Na2AcLuS4 [P2/m] / DFT-PBEsol (remark: doubtful) / conduction-band effective mass: 0.52 mₑ